{"formula": "amorphous In-Ga-Zn oxide (In:Ga:Zn = 2:1:1)", "case": "O atom (bonded to 1 In, 1 Ga and 1 Zn at 1.78 to 2.13 Å), defect-free, quenched sample 7", "xc": "r²SCAN", "remark": "such values missed their lab check; a learned potential made the glass", "¹⁷O quadrupolar coupling constant C_Q [MHz]": 3.71, "EFG asymmetry parameter η": 0.52}